First-principles data

r²SCAN+rVV10 predicts that neutral V_{W} (next to 6 S) in W3MoS6Se2 (space group No. 187) (36-atom host supercell, chemical potentials taken from the elemental phases) has an E_f of 5.94 eV. DFT-PBEsol gives neutral Vac_{Au} in vanadium gold sulfide V2AuS4 (space group No. 44) (35-atom host supercell, chemical potentials taken from the elemental phases) an E_f of 0.34 eV. DFT-PBEsol predicts that a neutral Rb vacancy in Rb2ZnPo2 (space group Ibam) (30-atom cell, from the pure elements) has an E_f of 2.65 eV. DFT-PBEsol gives neutral O_{i} in yttrium iridium oxide Y6IrO12 (space group No. 148) (38-atom host supercell, chemical potentials taken from the elemental phases) an E_f of 1.19 eV. DFT-r2SCAN predicts that neutral C_{i} in magnesium tin antimonide Mg4SnSb (space group No. 123) (48-atom host supercell, chemical potentials taken from the elemental phases) has an E_f of 0.72 eV. TM predicts that neutral V_{Pt} in intermetallic Sr6RhPt (space group No. 163) (32-atom host supercell, chemical potentials taken from the elemental phases) (remark: doubtful: it includes the strain energy of another functional's geometry) has an E_f of 1.17 eV. vdW-DF gives a neutral O interstitial in BaH4O3 (space group Pmc21) (32-atom cell, from the pure elements) (remark: doubtful: it includes the strain energy of another functional's geometry) an E_f of 0.90 eV. DFT-PBEsol predicts that a neutral H vacancy in Rb2MgFeH6 (space group P-3m1) (60-atom cell, from the pure elements) has an E_f of 1.56 eV. DFT-r2SCAN gives a neutral Ti vacancy in Ti2TaNbCo12 (space group P4/mmm) (32-atom cell, from the pure elements) (remark: doubtful: the cells may be in different spin or electronic states, so their differences needn't come from the stated change) an E_f of 1.55 eV. DFT-PBEsol predicts that neutral Co_{Ni} in intermetallic Fe4Co3Ni (space group No. 47) (32-atom host supercell, chemical potentials taken from the elemental phases) has an E_f of -0.27 eV. PET-OMat-S (machine-learned potential) predicts that neutral Y_{In} in Y3PdAuAgIn3 (space group No. 143) (27-atom host supercell, chemical potentials taken from the elemental phases) has an E_f of 0.70 eV. rev-vdW-DF2 predicts that neutral Ar_{i} in lithium arsenide (space group No. 194) (24-atom simulation cell, As-rich chemical potentials) (remark: doubtful: it includes the strain energy of another functional's geometry) has an E_f of 2.38 eV.